Simulation summary

amorphous InGaZnO4 with 6.9 OH per nm², reaction OH* + BuSH → SBu* + H2O (BuSH = butanethiol), 1.16 nm² cell by ωB97M-V//r2SCAN+rVV10 (remark: r2SCAN+rVV10 missed its lab check on barriers; one patch of a glass that a learned potential made; the slab has a lower form) => activation energy from the adsorbed state 0.41 eV, ΔE$_{TS}$ (vs. separated reactants) -0.53 eV